Rb2LiPuBr6 (P21/c, monoclinic) was studied in r2SCAN+rVV10 shifted to the HSE06 gap, where its static refractive index n(0) equals 1.71, its electronic dielectric constant equals 2.94, its real part of the complex refractive index at 589 nm equals 1.74, its static electronic birefringence equals 0.006, its double refraction for 589 nm light equals 0.006 and its V_d equals 42.
Within r²SCAN, Mo2Cu3Ga8 (I-43d, cubic) is found to have a V_zz at the Mo nucleus of -0.95 ×10²¹ V/m², a molybdenum electric field gradient (EFG) asymmetry parameter of 0.00, a magnitude of the Mo quadrupole coupling constant of 0.506 MHz, a highest Mo NQR frequency of 0.152 MHz, a V_zz at the Cu nucleus of -6.79 ×10²¹ V/m² and a copper electric field gradient (EFG) asymmetry parameter of 0.09.
In experiments on CuCl (F-43m), the hole mass is 2 m_e (from emission band temperature shift, exciton-electron collision emission). zinc-blende copper(I) chloride (F-43m, cubic) was studied in r²SCAN, where its electron effective mass for density of states calculations equals 0.28 m_0, its effective conduction band density of states (300 K) equals 3.8e+18 cm⁻³, its hole effective mass equals 1.7 m_0, its density of states effective mass of holes equals 4.6 m_0, its hole effective density of states (Nv) at 300 K equals 2.5e+20 cm⁻³ and its valence-band separation E_v1 − E_v2 equals 0.00 eV.
Within GW (G₀W₀@r2SCAN), In2WO6 (P42/mnm, tetragonal) is found to have a calculated energy band gap of 3.24 eV.
Within r²SCAN, MgAuO2 (Cmmm) is found to have a B_0 of 149 GPa.
V2Mo3Ru (I41/amd) was studied in r²SCAN, where its ε_1 at 633 nm equals 3.7 and its imaginary part of the dielectric function at 633 nm equals 35.
Within r2SCAN shifted to the HSE06 gap, CaVSeO6 (P-31c, trigonal) is found to have a static refractive index n(0) of 2.04, an electronic dielectric constant of 4.17, a real part of the complex refractive index at 589 nm of 2.13, a static electronic birefringence of 0.227, a double refraction for 589 nm light of 0.301 and a V_d of 11.
Mn2O3F (Amm2, orthorhombic) was studied in r2SCAN+U, where its formation energy from the elements equals -2.07 eV per atom.